DFT results

- PbMgSe2 in Cm: r2SCAN+rVV10 average Mg-site bond length (3 nearest neighbors) 2.608 angstrom